Simulation summary

At the r2SCAN level, monoclinic Ag₂HgSnSSe₃ (No. 8) shows a lattice constant a of 8.376 Å, a lattice constant b of 8.494 Å and a lattice constant c of 7.410 Å.
At the MGGAC level, orthorhombic In₃Al₂B₃P₈ (No. 16) shows an electron effective mass of 0.29 electron masses.
At the HSE06 level, the tetragonal Ag₂AlBO₄ (100) surface (No. 82) (12.0-Å-thick slab) shows a theoretical smallest direct gap of 2.498 eV.
According to vdW-DF2, an In substitutional on Au in monoclinic CaAuZn₃ (No. 15) (sublattice concentration 1/6) (remark: doubtful: it includes the strain energy of another functional's geometry) has a substitution energy of 1.2 eV.
At the r2SCAN level, the tetragonal MgPt₂Al (100) surface (No. 139) (6.1-Å-thick slab) shows a surface energy of 1.6 J/m².
According to HSE06, a neutral Nb vacancy (site 1 of 5) in Nb8AsP7 (P1) (32-atom cell, from the pure elements) (remark: doubtful: it includes the strain energy of another functional's geometry) has a formation energy of 5.1 eV.
According to HSE06, orthorhombic HfNb₂B₄ (No. 71) has a theoretical band gap of 0.0 eV.
At the HSE06 level, monoclinic MgCdZn₄P₄ (No. 12) (remark: doubtful: it includes the strain energy of another functional's geometry) shows a formation energy of -0.3 eV per atom.
At the r2SCAN level, BaCaGa2Si2 (P63/mmc) shows a lattice constant a of 4.174 Å and a lattice constant c of 19.05 Å.
At the mBEEF level, a B substitutional on Si in wurtz-stannite Ag₂ZnSiS₄ (sublattice concentration 1/4) (remark: doubtful: it includes the strain energy of another functional's geometry) shows a substitution energy of 1.9 eV.
At the HSE06 level, hexagonal Ti₆SnSb₂ (No. 189) shows a theoretical band gap of 0.0 eV.
According to LDA, the orthorhombic InAlAsSb (100) surface (No. 31) (6.5-Å-thick slab) has an ionization energy of 5.4 eV.
According to HSE12s, thortveitite-type dicobalt diphosphate has a theoretical band gap of 6.2 eV.
At the HSE12 level, the monoclinic Ga₄NP₂As (010) surface (No. 8) (7.4-Å-thick slab) shows a theoretical band gap of 2.6 eV.
At the HSE06+D3 level, a sheet of ScSbSe3 (P21/m) (1 layer) shows a theoretical smallest direct gap of 1.711 eV.
At the HSEsol level, the (010) surface of YIrSi (Pnma) (4.2 Å film) shows a density of states within about 0.2 eV of the Fermi level of 0.484 states/eV per atom.